Calculated properties

1. copper magnesium gallium sulfide CuMg₂GaS₄ [I4̄2m]: r2SCAN energy above hull 38 meV/atom, cohesive energy 3.90 eV/atom, density 3.13 g/cm³
2. V2Si2O7 [P-1]: r²SCAN+U mean electron mass 26.00 m_e
3. MnRu₃Ga₂ intermetallic [Cmmm]: r2SCAN mean interband ε2 from 800 to 2500 nm 47
4. La₃Pd₂Au intermetallic [R3̄c]: r2SCAN absorption of a small sphere in water (400 to 700 nm) 25 μm²/μm³, absorption of a small sphere in water (700 to 1350 nm) 5.3 μm²/μm³
5. YAu₃Ga intermetallic [Pnma]: r2SCAN states at the Fermi level 0.38 per eV per atom
6. zinc gallium antimonide ZnGa₃Sb₄ [I4̄2m]: r²SCAN+rVV10 field gradient Vzz (Zn) -0.13 ×10²¹ V/m², field gradient's asymmetry (Zn) 0.00, quadrupole coupling size (Zn) 0.373 MHz, highest NQR line (Zn) 0.112 MHz, field gradient Vzz (Sb) -8.78 ×10²¹ V/m², field gradient's asymmetry (Sb) 0.05
7. SrCaMg₄Pt₂ intermetallic [Amm2]: r2SCAN electrons per atom (filled shells, Pt 5d) 9.6, band centre from the Fermi level (filled shells, Pt 5d) -3.25 eV
8. silver gold tin telluride AgAuSn₂Te₄ [P2/m]: r²SCAN+rVV10 field gradient Vzz (Ag) 0.86 ×10²¹ V/m², field gradient's asymmetry (Ag) 0.26
9. scandium iridium silicide Sc₂Ir₃Si [P6₃/mmc]: r2SCAN electrons per atom (filled shells, Sc 3d) 1.8, band centre from the Fermi level (filled shells, Sc 3d) -2.56 eV, electrons per atom (filled shells, Ir 5d) 8.1, band centre from the Fermi level (filled shells, Ir 5d) -3.24 eV, electrons per atom (filled shells, Si 3p) 2.9, band centre from the Fermi level (filled shells, Si 3p) -4.75 eV
10. cesium iron titanium sulfide Cs₂FeTiS₄ [Fddd]: r²SCAN+rVV10 shifted to the HSE06 gap refractive index at long wavelengths 2.07, electronic permittivity 4.30, refractive index at 589 nm 2.37, birefringence at long wavelengths 0.368, birefringence at 589 nm 0.948, onset of direct absorption at 1 per μm 2.28 eV
11. barium strontium iodide Ba₂SrI₆ [P6̄2m]: r²SCAN+rVV10 hole mass (in the ab plane) 2.6 m_e, hole mass (along c) 1.6 m_e
12. Ca₂MgZn₇ intermetallic [P4̄m2]: r2SCAN calculated band gap 0.00 eV